Calculated properties

- Ni(acac)2 adsorbed on Al-terminated Ni2Al3(10-11), acac: acetylacetonate: rev-vdW-DF2 adsorption zero-point energy difference, adsorbed minus free state -0.1 eV, sum of net atomic Bader charges over the adsorbate -4.54 e, ΔΦ (after minus before adsorption) at one adsorbate per 1.93 nm² -0.70 eV, highest harmonic vibrational frequency of the adsorbate 3106 cm^-1
- SiFI3 surface species on C54-TiSi2(131) with Si and Ti in the outermost layer (axis lengths a < b < c): rev-vdW-DF2 (remark: an adsorbate has partly split; close to its periodic image, so may depend on the cell's size; some starts fell apart, so it may be short-lived) adsorption zero-point energy difference, adsorbed minus free state -0.02 eV, sum of net atomic Bader charges over the adsorbate -0.91 e, ΔΦ (after minus before adsorption) at one adsorbate per 1.11 nm² 0.60 eV, highest harmonic vibrational frequency of the adsorbate 481 cm^-1